| compound | space group | system | functional | remark | result | lab value |
|---|---|---|---|---|---|---|
| NbAlSc₂O₇ | #8 | (010) surface plane, 8.9-Å-thick slab | r2SCAN+rVV10 | - | E_vac − E_CBM 2.48 eV | - |
| YNi4Zn8 | C2/m | Pd substituting for Ni, 1 in 8 | HSE06 | - | N(E) within ~0.4 eV of E_F 0.385 states/eV per atom | - |
| Co₂Te₂ClBr | #25 | two-dimensional crystal, 1 ML | LDA | doubtful: it includes the strain energy of another functional's geometry | heat of formation -0.43 eV atom⁻¹ | - |
| MnS₂ | #6 | - | LDA | - | N(E) within ~0.4 eV of E_F 0.365 states/eV per atom; largest on-site spin moment 2.416 Bohr magnetons | MnS2 (pyrite, Pa-3): ordered moment = 5 μB (for Mn) |
| Na6S2O9 | I4/mmm | neutral S vacancy, 34-atom cell | PBEsol | doubtful | theoretical widest band gap in the vicinity of the Fermi level 1.744 eV | - |
| TaPd9Ga2 | P4/mmm | neutral Pd-on-Ta antisite, 48-atom cell, from the pure elements | PBEsol | - | defect formation enthalpy ΔH_f 2.69 eV | - |
| Ag₂GeSbS₄ | #31 | (110) surface plane, 10.3-Å-thick slab | r2SCAN+D3(BJ)-ATM | - | E_surf 0.11 J m⁻² | - |
| Ca2OsInO6 | P21/c | neutral O vacancy (next to 1 Ca, 1 In and 1 Os), 40-atom cell, from the pure elements | LDA | not the ground state; doubtful: it includes the strain energy of another functional's geometry | defect formation enthalpy ΔH_f 4.92 eV | - |
| AlIrF₆ | #148 | V(F)⁰, 32-atom host supercell, chemical potentials taken from the elemental phases | HSE06 | - | defect formation enthalpy ΔH_f 4.73 eV | - |
| SnCu₇ | #225 | - | BLYP | doubtful | N(E) within ~0.4 eV of E_F 0.296 states/eV per atom | - |
| Mo2S2SeTe | Pm | - | MACE-MPA-0+D3(BJ) (machine-learned potential) | without LO-TO splitting | highest Γ-point phonon frequency 405 1/cm | - |
| Pd₂Te | #139 | (001) surface plane, 4.1-Å-thick slab | HSE06 | doubtful | N(E) within ~0.2 eV of E_F 0.353 states/eV per atom | - |
| CuAuRb₂Te₂ | #12 | - | HISS+SOC | - | theoretical electronic band gap 2.21 eV | - |
| Ru₂YBP | #63 | - | optPBE-vdW | - | heat of formation -0.72 eV atom⁻¹ | - |
| Al₇GaP₈ | #156 | Al(Ga)⁰, 64-atom host supercell, chemical potentials taken from the elemental phases | N12 | doubtful: it includes the strain energy of another functional's geometry | defect formation enthalpy ΔH_f -0.15 eV | - |
| Ni₅CuSe₈ | #216 | Sn(Ni) (4-fold site), with 20% tin | LDA | - | N(E) within ~0.4 eV of E_F 0.556 states/eV per atom | - |
| AlGa₃N₃P | #156 | V(Ga)⁰ (site 4 of 6), cell size N_atoms = 48 | HSE06 | - | N(E) within ~0.4 eV of E_F 0.144 states/eV per atom | - |
| GaAl₁₁Cu₂Ti₂ | #1 | widely separated impurity pair | PBEsol | - | N(E) within ~0.4 eV of E_F 0.354 states/eV per atom | - |
| Ga₂Cu₂Y | #129 | Ga(Cu)⁰ (4-fold site), 30-atom host supercell, chemical potentials taken from the elemental phases | PBEsol | - | defect formation enthalpy ΔH_f -0.50 eV | - |
| AuPt₃Sb₈ | #148 | (0001) surface plane, 11.3-Å-thick slab | r2SCAN+SOC | - | theoretical electronic band gap 0.00 eV | - |
| BiSnIn | #107 | (100) surface plane, 3.6-Å-thick slab | HSE06 | - | N(E) within ~0.2 eV of E_F 0.464 states/eV per atom | - |
| Ga₂Os | #70 | Ga(Os)⁰, 36-atom supercell, Ga-rich conditions | PBEsol | - | defect formation enthalpy ΔH_f 2.45 eV | - |
| AlWO₄ | #88 | - | rSCAN | doubtful: it includes the strain energy of another functional's geometry | heat of formation -2.61 eV atom⁻¹ | - |
| Rh₂TiSi | #139 | V(Si)⁰, cell size N_atoms = 32 | r2SCAN | - | mean outward NN displacement Δr around the defect -0.029 Å; maximum atomic displacement in the host lattice 0.261 Å | - |